Simulation summary

Q: What does GGA-PBEsol give for Nb$_2$RuMo$_4$ intermetallic in No. 160?
A: The lowest optical phonon frequency at Γ (imaginary shown as negative) is 155.6 1/cm, the phonon resistivity ρ$_{ph}$ perpendicular to c at T = 300 K is 31.37 uOhm cm, the ρ$_{ph}$(300 K) along c is 27.21 uOhm cm, the λ$_{ep}$ is 0.589 and the electron mean free path (EMFP) at 300 K is 4.414 nm.